First-principles data

Compound  Symmetry  Functional  Result
ScRhAu  P6_3/mmc  r²SCAN  Sc 3d projected DOS at the Fermi level (states/eV per Sc atom) 0.45; Rh 4d projected DOS at the Fermi level (states/eV per Rh atom) 0.42; Au 5d projected DOS at the Fermi level (states/eV per Au atom) 0.083
V5Co  Cmmm  r²SCAN  V 3d projected DOS at the Fermi level (states/eV per V atom) 0.85; Co 3d projected DOS at the Fermi level (states/eV per Co atom) 0.39